Calculated properties

According to SCAN, Cu2TlKBr2Cl2 in C2, monoclinic (remark: doubtful: it includes the strain energy of another functional's geometry) has an enthalpy of mixing ΔH_mix from the I222 end members KTlCu2Cl4 and KTlCu2Br4 of 4.433 meV atom⁻¹.